Computed values

* diamond cubic silicon, interstitial fluorine atom complexed with an interstitial oxygen atom, charge 0, spin 1/2, about Cs symmetry, nucleus: F with 1 Si at 1.63 Å, part of the defect, 2.4 Å from the atom with the most spin: PBEsol on HSE06 geometries (remark: this charge is never the stable one) atomic spin population (Voronoi partitioning) 0.024 electrons